Task: estimate the optB86b-vdW result for TaIr₃Al₂ (P4/mmm, no. 123).
Answer: calculated band gap 0.00 eV

Task: estimate the vdW-DF2 result for HfCo₄Ge₆ (I4̄2m, no. 121) (+1% uniaxial strain along [110]).
Answer: density of states within about 0.4 eV of the Fermi level 0.526 states/eV per atom